DFT results

Ni-site Ru at the (111) twin boundary in NiSi (MnP structure type), 1 solute atom per 1.14 nm² by DFT-PBEsol (remark: not checked against measurements) → minimum segregation energy over all sites, relative to a substitutional site in bulk NiSi (negative if bound) -0.35 eV